Computed values

| Formula | Symmetry | System | Functional | Remark | ΔE$_f$ [eV per atom] | experiment |
|---|---|---|---|---|---|---|
| tetragonal ordered In$_{0.5}$Ga$_{0.5}$Se | P4/mmm, tetragonal | - | RPBE | - | -0.33 | - |
| NiO | P4/nmm | - | rev-vdW-DF2 | - | -0.64 | NiO (rocksalt, Fm-3m): formation enthalpy = -239.7 kJ/mol (298 K) |
| orthorhombic B$_4$N$_3$As | Pmm2, orthorhombic | - | DFT-LDA | - | -0.39 | - |
| monoclinic SnIn$_4$Ni$_5$ | Cm, monoclinic | - | r²SCAN | - | -0.02 | - |
| tetragonal SnMgSe$_2$ | P4/mmm, tetragonal | - | revPBE | - | -0.70 | - |
| tetragonal Ni$_6$FeMn | P4/mmm, tetragonal | - | GGA-PBEsol | - | -0.09 | - |
| cubic ordered Ba$_{0.75}$Sr$_{0.25}$O | Pm$\bar{3}$m, cubic | - | r²SCAN+rVV10 | - | -2.85 | - |
| In3GaTeSe3 | Pm | - | PBE+D3(BJ) | - | -0.42 | - |
| rhombohedral Zn$_3$CSe | R32, rhombohedral | - | DFT-LDA | doubtful: it includes the strain energy of another functional's geometry | 0.21 | - |
| TaNb2N3 | P-62m | - | PET-OMAD-S (machine-learned potential) | - | -1.33 | - |
| triclinic Al$_2$InScN$_4$ | P1, triclinic | P1 ordered phase, 67% dissimilar pairs | GGA-PBEsol | doubtful: it includes the strain energy of another functional's geometry | -1.14 | - |
| orthorhombic TaSn$_2$ScO$_6$ | Amm2, orthorhombic | - | GGA-PBE | doubtful: it includes the strain energy of another functional's geometry | -2.37 | - |
| rhombohedral HfSn$_2$SiO$_8$ | R3m, rhombohedral | - | GGA-PBEsol | - | -2.07 | - |
| orthorhombic TiPtMgO$_4$ | Imma, orthorhombic | - | MACE-MPA-0 (machine-learned potential) | - | -2.09 | - |
| trigonal SbGaP$_2$ | P3m1, trigonal | - | PET-MAD-S 1.6 (machine-learned potential) | doubtful: it relaxed to a cell whose proportions differ from the given one's by over 8% | -0.04 | - |
| tetragonal Co$_2$Sr$_3$Se$_5$Cl$_2$ | I4/mmm, tetragonal | - | GGA-PBE | doubtful: it includes the strain energy of another functional's geometry | -1.18 | - |
| K4PbP2 | R-3m | - | SCAN | doubtful: it includes the strain energy of another functional's geometry | -0.21 | - |
| ScGe2TaO6 | Fm-3m | - | GGA-PBE | - | -2.00 | - |
| ScNbO4 | P-4m2 | - | RPBE | doubtful: it includes the strain energy of another functional's geometry | -2.89 | - |
| InSn | Pm-3m | - | GGA-PBEsol | - | 0.01 | - |
| HfW2TiSi4 | Pm | - | r²SCAN | doubtful: it includes the strain energy of another functional's geometry | -0.39 | - |
| tetragonal SnZrPb$_2$O$_6$ | P4/mmm, tetragonal | - | GGA-PBEsol | - | -1.98 | - |
| rhombohedral Cu$_3$AgO$_2$ | R$\bar{3}$m, rhombohedral | - | r²SCAN+D3(BJ) | doubtful: it includes the strain energy of another functional's geometry | -0.36 | - |
| NbWTi2O8 | Immm | - | GGA-PBEsol | - | -2.70 | - |
| PdNi7 | C2/m | - | DFT-LDA | doubtful: it includes the strain energy of another functional's geometry | 0.04 | - |
| tetragonal Ga$_2$CdPdBa | P4/nmm, tetragonal | - | rev-vdW-DF2 | doubtful: it includes the strain energy of another functional's geometry | -0.52 | - |
| HfGe3O8 | P2/m | - | GGA-PBE | - | -2.05 | - |
| triclinic ordered Ta$_{0.25}$Nb$_{0.75}$P | P1, triclinic | P1 ordered phase, 50% dissimilar pairs | MACE-MPA-0 (machine-learned potential) | - | -0.95 | - |
| tetragonal Li$_2$KAsO$_4$ | I$\bar{4}$2m, tetragonal | - | SevenNet-l3i5 (machine-learned potential) | - | -1.82 | - |
| orthorhombic ordered Sc$_{0.5}$In$_{0.5}$N | Pmmm, orthorhombic | - | PET-MAD-S 1.6 (machine-learned potential) | - | -1.07 | - |
| rhombohedral Pb$_4$SnSeTe$_4$ | R3m, rhombohedral | - | GGA-PBEsol | - | -0.39 | - |
| In4PAs3 | Cm | - | r²SCAN | - | -0.38 | - |